When the antipolar Pbca polymorph of HfO2 co-substituted with gadolinium (12.5% of metal sites) and silicon (6.25% of metal sites) and compensated by oxygen vacancies (3.12% of oxygen sites) (stress-free, one quasi-random Hf26Gd4Si2O62 cell) is calculated with DFT (PBEsol) (remark: not checked against measurements; the polar phase is strongly distorted), the total energy relative to the ferroelectric orthorhombic phase (Pca21) is -1.0 meV per formula unit.
We ran DFT (PBEsol) on Ca-Nb co-doped m-ZrO2 (P21/c), 3.12 cat% Ca and 6.25 cat% Nb (stress-free, one quasi-random Zr29Nb2CaO64 cell) (remark: not checked against measurements) and found that its total energy relative to the ferroelectric orthorhombic phase (Pca21) is -49.4 meV per formula unit.
We ran DFT (PBEsol) on tetragonal (P42/nmc) Hf0.5Zr0.5O2 with La on 6.25% of the cation sites and H on 3.12% of the anion sites (stress-free, one quasi-random Hf15Zr15La2O62H2 cell) (remark: the same calculation in r2SCAN+rVV10 missed its lab check) and found that its total energy relative to the ferroelectric orthorhombic phase (Pca21) is 40.4 meV per formula unit.
We ran DFT (LDA) on monoclinic (P21/c) ZrO2 with Sr on 6.25% of the cation sites and Nb on 12.5% of the cation sites (stress-free, one quasi-random Zr26Nb4Sr2O64 cell) (remark: not checked against measurements) and found that its total energy relative to the ferroelectric orthorhombic phase (Pca21) is -48.4 meV per formula unit.
We ran HSE06 on r²SCAN+rVV10 geometries on orthorhombic antipolar HfO2 (space group No. 61, Pbca) containing aluminum on 6.25% and tungsten on 3.12% of its cation sites (stress-free, one quasi-random Hf29Al2WO64 cell) (remark: not checked against measurements) and found that its total energy relative to the ferroelectric orthorhombic phase (Pca21) is 6.0 meV per formula unit.
When K-doped monoclinic HfO2 (P21/c) with K on 6.25% of cation sites and charge-compensating vacancies on 4.69% of O sites (stress-free, one quasi-random Hf30K2O61 cell) is calculated with DFT (LDA) (remark: not checked against measurements; the polar phase is strongly distorted), the total energy relative to the ferroelectric orthorhombic phase (Pca21) is -36.1 meV per formula unit.
When Mg-Ta co-doped m-HfO2 (P21/c), 6.25 cat% Mg and 12.5 cat% Ta (stress-free, one quasi-random Hf26Ta4Mg2O64 cell) is calculated with DFT (r2SCAN) (remark: not checked against measurements), the total energy relative to the ferroelectric orthorhombic phase (Pca21) is -73.1 meV per formula unit.
We ran r²SCAN+rVV10 on antipolar orthorhombic (Pbca) HfO2 with Mg on 3.12% of the cation sites and Mo on 3.12% of the cation sites (stress-free, one quasi-random Hf30MgMoO64 cell) (remark: not checked against measurements) and found that its total energy relative to the ferroelectric orthorhombic phase (Pca21) is -19.3 meV per formula unit.
When Ca-Ta co-doped m-HfO2 (P21/c), 6.25 cat% Ca and 12.5 cat% Ta (stress-free, one quasi-random Hf26Ta4Ca2O64 cell) is calculated with DFT (PBEsol) (remark: not checked against measurements), the total energy relative to the ferroelectric orthorhombic phase (Pca21) is -73.3 meV per formula unit.
When the antipolar Pbca polymorph of HfO2 co-substituted with aluminum (6.25% of metal sites) and gadolinium (6.25% of metal sites) and compensated by oxygen vacancies (3.12% of oxygen sites) (stress-free, one quasi-random Hf28Al2Gd2O62 cell) is calculated with DFT (r2SCAN) (remark: not checked against measurements; the polar phase is strongly distorted), the total energy relative to the ferroelectric orthorhombic phase (Pca21) is -8.9 meV per formula unit.
When orthorhombic antipolar Hf0.5Zr0.5O2 (space group No. 61, Pbca) containing yttrium on 12.5% and molybdenum on 6.25% of its cation sites (stress-free, one quasi-random Hf13Zr13Y4Mo2O64 cell) is calculated with DFT (PBEsol) (remark: not checked against measurements), the total energy relative to the ferroelectric orthorhombic phase (Pca21) is -2.2 meV per formula unit.
When tetragonal P42/nmc Hf0.5Zr0.5O2 co-doped with Al on 6.25% of cation sites and H on 3.12% of anion sites (stress-free, one quasi-random Hf15Zr15Al2O62H2 cell) is calculated with DFT (r2SCAN) (remark: the same calculation in r2SCAN+rVV10 missed its lab check; the tetragonal cell is distorted, and is tetragonal only on average), the total energy relative to the ferroelectric orthorhombic phase (Pca21) is 12.4 meV per formula unit.